First-principles data

compound	symmetry	theory	result
C12H18Cd3N12O2S4	P-1	r2SCAN+rVV10	electron effective mass at 8° from the c axis 1.5 m_0; me* at 12° from a 2.6 m_0; effective mass of electrons (5° from the normal to the a–c plane) 4.0 m_0
SrYSi4N7	P63mc	r²SCAN	me* in the ab plane 0.44 m_0; me* along c 0.61 m_0
Ba3DyO6Rh	R-3c	r²SCAN	me* in the ab plane 4.0 m_0; me* along c 1.8 m_0
S3Th	Cmcm	r2SCAN+rVV10	electron effective mass me* along the a direction 0.30 m_0; me* along c 6.5 m_0; effective electron mass in the b direction 33 m_0
AgK2O2Rb	Pnnm	r²SCAN	effective electron mass in the b direction 0.68 m_0; electron effective mass me* along the a direction 1.0 m_0; me* along c 1.1 m_0
Rb2NbO2F3	Pnma	r²SCAN	effective electron mass in the b direction 0.49 m_0
C6H16N4O6	P2_1/c	r2SCAN+rVV10	electron effective mass in a direction tilted 8 degrees from the perpendicular to the ab plane 20 m_0; effective electron mass in the b direction 29 m_0; me* at 8° from a 44 m_0
Ag4Br3Cl	Pmmn	r2SCAN+rVV10	me* along c 0.24 m_0; effective electron mass in the b direction 0.25 m_0; electron effective mass me* along the a direction 0.29 m_0
BrI3Pb3S	P2_1/m	r2SCAN+rVV10	electron effective mass in a direction tilted 17 degrees from the perpendicular to the ab plane 0.34 m_0; effective electron mass in the b direction 0.46 m_0; me* at 17° from a 0.96 m_0
danburite (B2CaO8Si2)	-	r²SCAN	electron effective mass me* along the a direction 0.54 m_0; effective electron mass in the b direction 0.56 m_0; me* along c 0.56 m_0
CdZnS2	Cm	r²SCAN	electron effective mass at 20° from the c axis 0.18 m_0; electron mass transverse to that direction 0.19 m_0
stannite CuZn2InS4	I-42m	r²SCAN	me* in the ab plane 0.17 m_0; me* along c 0.19 m_0
C12H10Cl2HgN4	P-1	r2SCAN+rVV10	me* at 2° from a 2.8 m_0; electron effective mass at 9° from the c axis 5.4 m_0
MgCdZn2S4	I-42m	r²SCAN	me* in the ab plane 0.22 m_0; me* along c 0.23 m_0
AgK2Se6U2	C2/m	r2SCAN+rVV10	effective electron mass in the b direction 1.3 m_0; electron effective mass me* along the a direction 3.1 m_0
O4SbTa	Cmc2_1	r²SCAN	electron effective mass me* along the a direction 0.86 m_0; me* along c 1.8 m_0; effective electron mass in the b direction 5.4 m_0
BrH2O6RbSe2Zn	P2/c	r²SCAN	effective mass of electrons normal to the (100) plane 1.1 m_0; effective electron mass in the b direction 1.4 m_0; me* along c 1.7 m_0
EuFrMo2O8	P-3m1	r2SCAN+U	me* in the ab plane 6.7 m_0
BiNa2NdS4	P2/m	r²SCAN	effective electron mass in the b direction 0.20 m_0; me* at 14° from a 0.74 m_0; electron effective mass in a direction tilted 14 degrees from the perpendicular to the ab plane 0.98 m_0
Ag8F6S	R-3	r²SCAN	me* in the ab plane 0.39 m_0; me* along c 0.42 m_0
BrClN	P-1	r2SCAN+rVV10	electron effective mass me* at 10° to [11−1] 0.65 m_0; electron effective mass me* at 23° to [1−10] 2.7 m_0; electron effective mass me* at 15° to [101] 27 m_0
VO(AsO4) (vanadyl arsenate)	P2_1/c	r²SCAN	electron effective mass me* along the a direction 8.8 m_0; electron effective mass perpendicular to the ab plane 20 m_0; effective electron mass in the b direction 20 m_0
DyErO2S	P3m1	r²SCAN	me* in the ab plane 0.61 m_0; me* along c 0.82 m_0
Br6HPdRb	P-1	r2SCAN+rVV10	electron effective mass at 8° from the c axis 0.34 m_0; electron effective mass at 17° from the normal to the bc plane 1.5 m_0; electron effective mass me* at 16° to [1−10] 4.3 m_0
GaNa6P3	P-1	r²SCAN	me* at 5° from a 0.19 m_0; effective mass of electrons (8° from the normal to the a–c plane) 0.20 m_0; electron effective mass in a direction tilted 4 degrees from the perpendicular to the ab plane 0.63 m_0
C15H10N2OS	P-1	r2SCAN+rVV10	electron effective mass me* at 4° to [1−10] 2.5 m_0; electron effective mass me* at 14° to [110] 5.5 m_0; electron effective mass in a direction tilted 11 degrees from the perpendicular to the ab plane 16 m_0
Zn3(BO3)(PO4)	P-6	r²SCAN	me* in the ab plane 0.44 m_0; me* along c 0.50 m_0
Li2O6PdTe	R3	r²SCAN	me* in the ab plane 3.5 m_0; me* along c 11 m_0
MgO6PuRh	P-31c	r²SCAN	me* in the ab plane 3.9 m_0
B9BaLiO15	R3c	r²SCAN	me* in the ab plane 0.65 m_0; me* along c 0.63 m_0
Ga3NO3	Pm	r²SCAN	effective electron mass in the b direction 0.26 m_0; electron effective mass in a direction tilted 5 degrees from the perpendicular to the ab plane 0.27 m_0; me* at 5° from a 0.28 m_0
O6SbSmSr2	P2_1/c	r²SCAN	effective electron mass in the b direction 0.46 m_0; electron effective mass perpendicular to the ab plane 0.47 m_0; electron effective mass me* along the a direction 0.49 m_0